DFT results

Al2Cu (001) surface (P2/m), 6.6 Å slab by GGA-PBEsol -> surface energy γ 1.11 J/m^2
HfTiC (11-20) surface (R3m), 7.9 Å slab by DFT-LDA (remark: doubtful: it includes the strain energy of another functional's geometry) -> surface energy γ 3.28 J/m^2
TaVO5 (010) surface (P2_1/m), 9.3 Å slab by vdW-DF-cx (remark: doubtful: it includes the strain energy of another functional's geometry) -> surface energy γ 0.90 J/m^2
Fe2Ni (P-3m1), (10-11) surface, 7.9 Å film by MACE-MPA-0 (machine-learned potential) -> surface energy γ 2.42 J/m^2
wurtzite zinc oxide (10-10) surface (P6_3mc), 11.2 Å slab by SevenNet-0 (machine-learned potential) -> surface energy γ 0.83 J/m^2
PdNiGe (010) surface (Amm2), 16.6 Å slab by r2SCAN meta-GGA (remark: doubtful: it includes the strain energy of another functional's geometry) -> surface energy γ 1.71 J/m^2
Cs2IrCl6 (Fm-3m), (111) surface, 5.8 Å film by GGA-PBEsol -> surface energy γ 0.08 J/m^2
Mg2AgZn (110) surface (Fm-3m), 14.1 Å slab by GGA-PBE -> surface energy γ 0.74 J/m^2
rock-salt CaSe (Fm-3m), (110) surface, 8.3 Å film by r2SCAN meta-GGA -> surface energy γ 0.87 J/m^2
Fe2CoNi (110) surface (P4/mmm), 6.1 Å slab by GGA-PBEsol -> surface energy γ 2.31 J/m^2
Al2BP3 (100) surface (I-4m2), 5.4 Å slab by GGA-PBEsol -> surface energy γ 1.09 J/m^2
Co2NiSi6 (100) surface (I4/mmm), 5.6 Å slab by r2SCAN meta-GGA -> surface energy γ 1.87 J/m^2
LiAg (001) surface (I4_1/amd), 4.5 Å slab by PET-MAD-S 1.6 (machine-learned potential) -> surface energy γ 0.74 J/m^2
TaRu2Al (110) surface (P4/mmm), 4.4 Å slab by GGA-PBEsol -> surface energy γ 2.63 J/m^2
ZnBi (001) surface (Pbca), 12.3 Å slab by PET-OMat-S (machine-learned potential) -> surface energy γ 0.12 J/m^2
Al2PSb (11-20) surface (R3m), 6.2 Å slab by PET-MAD-S 1.6+D3(BJ) (machine-learned potential) -> surface energy γ 0.83 J/m^2
δ′-niobium nitride (10-10) surface, 10.2 Å slab by PET-OMAD-S (machine-learned potential) -> surface energy γ 1.94 J/m^2
LaIrGe3 (100) surface (I4mm), 6.6 Å slab by r2SCAN meta-GGA -> surface energy γ 1.07 J/m^2
orthorhombic PtSi (Pnma), (100) surface, 5.6 Å film by optB88-vdW (remark: doubtful: it includes the strain energy of another functional's geometry) -> surface energy γ 1.64 J/m^2
PdNiSi (Amm2), (010) surface, 16.9 Å film by r2SCAN meta-GGA (remark: doubtful: it includes the strain energy of another functional's geometry) -> surface energy γ 1.63 J/m^2
PtPb4 (101) surface (P4/nbm), 4.4 Å slab by GGA-PBEsol -> surface energy γ 0.49 J/m^2
cesium strontium bromide (001) surface (Pnma), 16.2 Å slab by WC (remark: doubtful: it includes the strain energy of another functional's geometry) -> surface energy γ 0.26 J/m^2
Mo4GaSe8 (001) surface (F-43m), 10.1 Å slab by MACE-MPA-0 (machine-learned potential) -> surface energy γ 0.38 J/m^2
ScVSi2 (Pmn21), (100) surface, 5.4 Å film by TPSS (remark: doubtful: it includes the strain energy of another functional's geometry) -> surface energy γ 1.74 J/m^2